First-principles data

According to r2SCAN, Ca4 Ga1 Si3 [Pmm2, orthorhombic] has a formation enthalpy of -0.61 eV atom⁻¹.
At the r²SCAN+rVV10, with independent particles level, Li3 Mg2 Sn3 [Immm, orthorhombic] shows a thin-film extinction coefficient (k) at λ = 193 nm of 1.88 and a n (film, λ = 193 nm) of 0.42.